Calculated properties

Task: estimate the DFT-PBEsol result for a V(Zn)^0 center in ZnMgSiO4 [No. 74] (28-atom supercell).
Answer: net spin moment of the cell 1.923 μB and largest spin moment on one atom 0.195 μB

Task: estimate the DFT-PBE result for SnPbCl4 [No. 31].
Answer: volume 29 Å³/atom